Calculated properties

With r²SCAN, we obtain for BiPtPd (space group No. 12) a 44 component of the elastic stiffness tensor in Voigt notation of 25.8 GPa, a 55 component of the elastic stiffness tensor in Voigt notation of 34.6 GPa, a 66 component of the elastic stiffness tensor in Voigt notation of 40.5 GPa, a 15 component of the elastic stiffness tensor in Voigt notation of -15.0 GPa, a 25 component of the elastic stiffness tensor in Voigt notation of -0.9 GPa and a 35 component of the elastic stiffness tensor in Voigt notation of -2.4 GPa.
With r²SCAN+rVV10, we obtain for C22H28I4N4O2PtS2 (space group No. 2) a mean Bader effective charge QB of I of -0.16 e.
With r²SCAN+rVV10, we obtain for AuMnTe2 (space group No. 166) a nearest-neighbour Au–Te distance of 2.57 Å and a nearest-neighbour Mn–Te distance of 2.77 Å.
With r²SCAN, we obtain for Ba5Al2Si7 (space group C2/m) a mean Bader effective charge QB of Ba of 1.20 e, a mean Bader effective charge QB of Al of 1.29 e and a mean Bader effective charge QB of Si of -1.23 e.